When HfTiSe2Te2 in No. 12 (same cell size and shape as HfSnSe2Te2) is calculated with HSE06 hybrid DFT, the computed VBM–CBM gap is 0.0 eV.

When RuNi3Cu4 in No. 35 (+3.38% shear deformation between [010] and [100]) is calculated with HSE06 hybrid DFT, the computed VBM–CBM gap is 0.0 eV.

We ran HSE06 hybrid DFT on Pb2CaB6O12 in No. 148 and found that its computed VBM–CBM gap is 5.7 eV.

We ran DFT-LDA on Be3Hg3SeTe5 in No. 156 (+1% [0001] uniaxial strain) and found that its computed VBM–CBM gap is 0.0 eV.